Simulation summary

α-cristobalite SiO<sub>2</sub>(101) slab with single (Q3) silanols at a coverage of 4.9 nm⁻², adsorbed product of the step O-Ta(NMe2)4* + H → O-Ta(NMe2)3(NMeCH2)* + H2 (earlier: Ta(NMe2)5 binds at O-H and loses NMe2 as HNMe2), at a coverage of 0.61/nm²
functional: r²SCAN on r²SCAN+rVV10 geometries
remark: the product may have lower forms
E<sub>vac</sub>(with adsorbate) − E<sub>vac</sub>(without adsorbate): -0.79 eV

OH/H-terminated Si<sub>0.5</sub>Ge<sub>0.5</sub>(100) (OH on Si and H on Ge of each dimer, alternating sides along the row), reacted AlMe3 (split into C2H7AlO (with OH from the slab, with no bond to the surface) and CH3 (on Si)), at a coverage of 0.82/nm²
functional: r²SCAN on r²SCAN+rVV10 geometries
remark: one random arrangement of the alloy; other products may be lower
E<sub>vac</sub>(with adsorbate) − E<sub>vac</sub>(without adsorbate): 0.24 eV

aminated monoclinic HfO2(001), with 3.8 bridging NH2 and 3.8 bridging OH per nm², intact adsorbed H2O2, coverage 0.95 per nm²
functional: r²SCAN on r²SCAN+rVV10 geometries
remark: the surface is metastable, as it has a lower form
E<sub>vac</sub>(with adsorbate) − E<sub>vac</sub>(without adsorbate): 0.13 eV

hydroxylated monoclinic ZrO<sub>2</sub>(-111) surface (4.5 bridging OH/nm²), intact adsorbed SF6, at a coverage of 0.75/nm²
functional: r²SCAN on r²SCAN+rVV10 geometries
E<sub>vac</sub>(with adsorbate) − E<sub>vac</sub>(without adsorbate): -0.16 eV

bare β-Si3N4(0001), reacted SiH(NMe2)3 (split into C6H18N3Si (on N and Si) and H (on N)), coverage 0.67 per nm²
functional: r²SCAN on r²SCAN+rVV10 geometries
remark: the surface is metastable, as it has a lower form; other products may be lower
E<sub>vac</sub>(with adsorbate) − E<sub>vac</sub>(without adsorbate): -1.26 eV

bare hexagonal La2O3(0001), intact adsorbed SiMe2(NMe2)2, coverage 0.83 per nm²
functional: r²SCAN on r²SCAN+rVV10 geometries
E<sub>vac</sub>(with adsorbate) − E<sub>vac</sub>(without adsorbate): 0.16 eV

bare (010) β-Ga<sub>2</sub>O<sub>3</sub>, intact adsorbed MeOH, at a coverage of 0.73/nm²
functional: r²SCAN on r²SCAN+rVV10 geometries
remark: the surface is metastable, as it has a lower form
E<sub>vac</sub>(with adsorbate) − E<sub>vac</sub>(without adsorbate): -0.56 eV

Si(100)-(2×1), with one Cl on each dimer atom, reacted SiCl2 (turned into Cl3Si (with Cl from the slab, on Si)), coverage 0.85 per nm²
functional: r²SCAN on r²SCAN+rVV10 geometries
remark: other products may be lower
E<sub>vac</sub>(with adsorbate) − E<sub>vac</sub>(without adsorbate): -0.07 eV